First-principles data

- GaAlTe5 (Cm): r2SCAN+rVV10 bulk modulus B0 21 GPa
- Sr4Ta3VO12 (C2/m): DFT-r2SCAN largest site-resolved magnetic moment 1.91 Bohr magnetons, magnetic polarization J 0.09 T, magnitude of the spin polarisation P at the Fermi energy 88 %